We ran PBEsol on V(Si)-mediated Ge(Si) diffusion in 3C-SiC (path: the lowest for long-range travel, charge 0) (remark: not checked against measurements) and found that its lowest eigenvalue of the saddle-point elastic dipole tensor relative to the orientation-averaged ground state (positive for lattice expansion) is 1.6 eV, its middle eigenvalue of ΔP = P_saddle − ⟨P_ground state⟩, with ⟨ ⟩ the average over orientations (positive for lattice expansion) is 11.7 eV and its maximum eigenvalue of the elastic dipole difference P_saddle − ⟨Pgs⟩, with ⟨ ⟩ the average over orientations (positive = expansive) is 29.5 eV.

When interstitial Fe diffusion in HfO2 (Pca21) (path: the lowest for long-range travel along one line, charge 0) is calculated with HSE06 (remark: the supercell may bias an open shell's anisotropy; not checked against measurements), the lowest eigenvalue of the saddle-point elastic dipole tensor relative to the orientation-averaged ground state (positive for lattice expansion) is -4.8 eV, the middle eigenvalue of ΔP = P_saddle − ⟨P_ground state⟩, with ⟨ ⟩ the average over orientations (positive for lattice expansion) is -0.9 eV and the maximum eigenvalue of the elastic dipole difference P_saddle − ⟨Pgs⟩, with ⟨ ⟩ the average over orientations (positive = expansive) is 15.0 eV.